{"compound": "Ca2Os2Si2C", "space_group": "C2/m", "method": "HSE06 hybrid DFT", "average volume per atom [Å³ per atom]": 17.3}
{"compound": "CdSnSeO6", "space_group": "P312", "method": "B1WC", "average volume per atom [Å³ per atom]": 12.0}
{"compound": "MgHfN2", "space_group": "P3m1", "method": "r2SCAN+rVV10", "average volume per atom [Å³ per atom]": 12.3}
{"compound": "Sr2IrCd", "space_group": "Cm", "system": "+2.25% (001) biaxial strain", "method": "optB88-vdW", "average volume per atom [Å³ per atom]": 34.7}